DFT results

compound	space group	system	theory	remark	log10 of the vacancies per host atom needed to trap half of the Cl (100 °C)	log10 of the vacancies per host atom needed to trap half of the Cl (400 °C)	log10 of the vacancies per host atom needed to trap half of the Cl (800 °C)
niobium nitride (NbN)	No. 187	V_N–Cl complex	PBEsol on rescaled r2SCAN geometries	not checked against measurements; the small cell strains the interstitial, raising its energy	-109.8	-60.6	-37.8
titanium carbide (TiC)	No. 225	V_Ti–Cl complex	r2SCAN+rVV10 on rescaled r2SCAN geometries	not checked against measurements; the lowest interstitial has a host atom off its site, which may take a high barrier to reach; the lone vacancy reconstructs, with host C displaced off the lattice sites	-58.2	-31.8	-19.5
AlNTi<sub>2</sub>	No. 194	V_Al–Cl complex	DFT-r2SCAN	not checked against measurements	-51.5	-29.1	-18.7
trimolybdenum silicide (Mo<sub>3</sub>Si)	No. 223	V_Si–Cl complex	DFT-r2SCAN	not checked against measurements	-85.9	-48.3	-30.8